| Compound | Space group | Functional | Remark | Energy of mixing from Ta5Ir and Ta5Co in the Cmmm structure [meV/atom] |
|---|---|---|---|---|
| IrCoTa10 | No. 12 | SCAN+rVV10 | doubtful: it includes the strain energy of another functional's geometry | 2.711 |